Computed values

Compound & Method & Result \\
\hline
P-3m1 Sb2Te(0001) on P21/c La2SiO5(100) & r2SCAN+rVV10 & closest atomic contact across the interface 3.07 Å; interface dipole 0.54 eV \\
β-W(111)/rhombohedral InSe(0001) & r2SCAN+rVV10 & closest atomic contact across the interface 2.55 Å; interface dipole -0.73 eV \\
cubic YP(100)/cubic Si(100) & r2SCAN+rVV10 & closest atomic contact across the interface 2.29 Å; interface dipole -0.58 eV \\
orthorhombic TiGe$_{2}$(111)/rhombohedral Tl$_{2}$O(0001) & r2SCAN+rVV10 & closest atomic contact across the interface 3.16 Å; interface dipole 0.30 eV \\
cubic C(110)/monoclinic Ba$_{3}$As$_{14}$(010) & r2SCAN+rVV10 & closest atomic contact across the interface 1.97 Å \\
Pmmn TaNi3(001) on P41212 SiO2(101) & r2SCAN+rVV10 & closest atomic contact across the interface 1.97 Å; interface dipole -1.83 eV \\
Fd-3m YPt2(110) on R-3c Ba3W2O9(11-23) & r2SCAN+rVV10 & closest atomic contact across the interface 2.11 Å; interface dipole 0.81 eV \\
orthorhombic Ag$_{3}$Sn(001)/tetragonal CuBSe$_{2}$(110) & r2SCAN+rVV10 & closest atomic contact across the interface 2.38 Å; interface dipole -0.19 eV \\
orthorhombic ZrGe$_{2}$(010)/tetragonal SnF$_{4}$(001) & r2SCAN+rVV10 & closest atomic contact across the interface 1.90 Å; interface dipole -3.27 eV \\
cubic Fe(110)/cubic YN(100) & r2SCAN+rVV10 & closest atomic contact across the interface 1.99 Å; interface dipole 2.10 eV \\
α-V$_{2}$C(010)/hexagonal BN(0001) & r2SCAN+rVV10 & closest atomic contact across the interface 2.19 Å; interface dipole 0.35 eV \\
Cmcm YGe(111) on P63/mmc InSe(0001) & r2SCAN+rVV10 & closest atomic contact across the interface 2.92 Å; interface dipole -0.50 eV \\